Relaxed structures from a DFT study of the reaction SiH4* → SiH3* + H* on Si-terminated PtSi(011) (axes b < a < c) precovered with 3.8 CH2CHCH2 per nm²

They can include metastable forms and reference structures, such as a clean host or a free molecule. Learned potentials proposed many of the starting structures, and made any amorphous part.

A slab (C18H30Pt48Si48), relaxed in rev-vdW-DF2 with the first 48 atoms held:
144
Lattice="13.2958 0 0 -5.9615 11.8844 0 0 0 25" pbc="T T F"
Si 6.135 1.099 6
Si 12.101 1.52 6
Si 1.321 4.07 6
Si 7.286 4.491 6
Si -3.494 7.041 6
Si 2.472 7.462 6
Si 4.988 10.012 6
Si -2.342 10.433 6
Pt 3.877 0.831 6.859
Pt 8.06 2.352 6.859
Pt -0.938 3.802 6.859
Pt 3.245 5.323 6.859
Pt 7.544 6.773 6.859
Pt -1.569 8.294 6.859
Pt 2.729 9.744 6.859
Pt 6.912 11.265 6.859
Pt 10.164 0.376 7.21
Pt 1.167 1.826 7.21
Pt 5.35 3.347 7.21
Pt 9.648 4.797 7.21
Pt 0.535 6.318 7.21
Pt 4.834 7.768 7.21
Pt -4.279 9.289 7.21
Pt 0.019 10.739 7.21
Si 7.906 0.108 8.069
Si 10.422 2.658 8.069
Si 3.091 3.079 8.069
Si 5.607 5.629 8.069
Si -1.723 6.051 8.069
Si 0.793 8.601 8.069
Si 6.758 9.022 8.069
Si -4.021 11.572 8.069
Si 4.608 0.151 9.099
Si 7.124 2.701 9.099
Si -0.206 3.122 9.099
Si 2.31 5.672 9.099
Si 8.275 6.093 9.099
Si -2.505 8.643 9.099
Si 3.461 9.065 9.099
Si 5.977 11.615 9.099
Pt 0.567 0.984 9.958
Pt 4.866 2.433 9.958
Pt 9.049 3.955 9.958
Pt 0.051 5.405 9.958
Pt 4.234 6.926 9.958
Pt 8.533 8.376 9.958
Pt -0.58 9.897 9.958
Pt 3.719 11.347 9.958
Pt -2.692 6.403 10.248
Pt 6.938 0.468 10.278
Pt 11.181 1.955 10.253
Pt 2.121 3.436 10.276
Pt 6.365 4.925 10.252
Pt 1.55 7.905 10.261
Pt 5.791 9.377 10.255
Pt -3.265 10.877 10.253
Si 2.85 1.295 11.081
Si 8.938 1.641 11.087
Si -1.943 4.251 11.085
Si 4.124 4.609 11.076
Si 6.534 7.225 11.089
Si -0.704 7.593 11.082
Si 1.705 10.21 11.089
Si 7.774 10.571 11.092
Si -0.432 1.175 12.312
Si 5.523 1.612 12.293
Si 8.029 4.138 12.3
Si 0.718 4.563 12.278
Si 3.222 7.102 12.29
Si 9.19 7.544 12.273
Si -1.564 10.08 12.292
Si 4.359 10.538 12.294
Pt 10.518 0.975 13.029
Pt 5.704 3.928 13.034
Pt 10.025 5.323 12.974
Pt 0.893 6.888 13.013
Pt 5.197 8.303 12.994
Pt -3.92 9.871 12.987
Pt 3.592 0.389 13.149
Pt 1.545 2.36 13.1
Pt 0.394 11.287 13.096
Pt 7.815 1.854 13.179
Pt -1.218 3.37 13.205
Pt 3.007 4.811 13.164
Pt 7.252 6.337 13.199
Pt -1.829 7.784 13.2
Pt 2.433 9.301 13.167
Pt 6.638 10.76 13.215
Si 1.335 0.104 14.098
Si 3.816 2.688 14.126
Si 9.783 3.116 14.11
Si -0.976 5.664 14.087
Si 4.962 6.078 14.1
Si 7.505 8.636 14.075
Si 0.179 9.027 14.107
Si 2.667 11.608 14.117
C -1.653 7.671 15.518
C 6.867 10.639 15.534
H -2.7 7.824 15.801
C -0.726 8.843 15.787
H 5.827 10.807 15.829
C -5.483 11.792 15.798
C -1.117 6.29 15.877
C 7.382 9.247 15.875
H -1.296 9.776 15.927
H 5.023 0.442 16.005
H -0.073 0.845 15.979
C 4.207 2.487 15.998
C 9.476 3.354 15.993
H 7.352 3.913 15.962
C 4.69 6.192 15.995
C 3.03 11.433 15.995
H 5.189 2.977 16.129
H 2.522 5.825 16.113
H 9.865 0.202 16.175
H 3.334 10.395 16.208
C 8.333 4.254 16.314
H 9.302 2.342 16.394
H 10.42 3.726 16.426
H 4.989 5.192 16.361
H -0.158 6.313 16.418
C 3.308 6.518 16.439
H 5.416 6.92 16.392
H 6.641 8.662 16.441
H 8.338 9.248 16.421
C 4.271 1.079 16.485
H -1.843 5.698 16.451
H 3.457 3.073 16.558
H -4.779 11.617 16.627
H 7.437 0.972 16.651
H -0.057 8.698 16.651
C 1.865 11.846 16.831
C 8.421 5.434 16.938
H 7.537 6.045 17.121
C 2.973 7.586 17.17
H 9.376 5.829 17.295
C 3.501 0.567 17.452
H 1.939 7.772 17.462
H 3.724 8.305 17.511
C 1.261 11.082 17.747
H -2.358 11.411 17.768
H 2.749 1.171 17.966
H 1.613 10.072 17.966
H 0.403 11.448 18.312
